DFT results

Hg2ZnN2 [I4/mmm] by PBEsol => calculated energy gap 0.00 eV